{"formula": "Co(0001) (clean surface)", "case": "ordered monolayer of the alcohol C12H26O (R-OH → RO* + ½ H2, R = dodecyl), 1-molecule cell, 4.76 molecules/nm²", "xc": "r2SCAN+rVV10 on rev-vdW-DF2 geometries", "remark": "not checked against measurements; uncertain by about 0.2 μB", "change in the ferromagnetic slab's spin moment on coating [μB per molecule]": 0.4}
{"formula": "Ni(111) (clean surface)", "case": "ordered monolayer of the carboxylic acid C13H23F3O2 (R-COOH → RCOO* + ½ H2, R = 12,12,12-trifluorododecyl), 1-molecule cell, 4.81 molecules/nm²", "xc": "BEEF-vdW on rev-vdW-DF2 geometries", "remark": "not checked against measurements; uncertain by about 0.2 μB", "change in the ferromagnetic slab's spin moment on coating [μB per molecule]": 0.2}